Simulation summary

(0001) face of beta-Si3N4 bearing 6.0 NH2 and 6.0 NH species per square nanometre, B atom (in BCl2; bonded to 2 Cl, and to N of the surface) of the adsorbed product of the step N-H* + BCl3 → N-BCl2* + HCl, at a coverage of 0.67/nm²
functional: r²SCAN ΔSCF on r²SCAN+rVV10 geometries
remark: not checked against measurements; the product may have lower forms
initial-state component of the B 1s binding energy shift with respect to B coordinated by 3 Cl atoms in gaseous BCl3: -2.46 eV